Calculated properties

| Crystal | Symmetry | Case | Theory | Remark | E_form [eV/atom] |
|---|---|---|---|---|---|
| Mn3CoNi2P3 | Amm2 | - | GGA-PBE | - | -0.57 |
| PbSi2CGe2 | P3m1 | - | GGA-PBE | doubtful: the cells may differ in a second way, such as a distortion that only some of them made, so their differences needn't come from the stated change | 0.30 |
| MgZn5S6 | P3m1 | - | GGA-PBEsol | - | -0.92 |
| ZrNbNi2 | Pm | - | GGA-PBEsol | - | -0.29 |
| BTaC2 | P63mc | - | GGA-PBEsol | - | 0.54 |
| Ni2Cu3Al3 | P-6m2 | - | GGA-PBE | - | -0.27 |
| CoPtAl | F-43m | - | GGA-PBEsol | - | -0.21 |
| Zr3C2 | P63/mmc | - | AM05 | doubtful: it includes the strain energy of another functional's geometry | -0.74 |
| Mg3Zn4O7 | R3m | R3m chemical order, 43% hetero-pairs | SevenNet-l3i5 (machine-learned potential) | - | -1.94 |
| Ca2AgSn | Amm2 | - | PET-MAD-S 1.6 (machine-learned potential) | doubtful: it relaxed to a cell whose proportions differ from the given one's by over 8% | -0.53 |
| Zn2SnBr6 | - | nanosheet | PET-OMAD-S (machine-learned potential) | - | -0.90 |
| Hf3V2N5 | Immm | - | PET-OMat-S (machine-learned potential) | - | -1.47 |